First-principles data

1. Ba2TlIn (Fm-3m, #225): r2SCAN volume per atom 38.8 Å³ per atom
2. FrBiF6 (Fm-3m, #225): HSE06 calculated smallest valence-to-conduction band separation at the same k-point 5.75 eV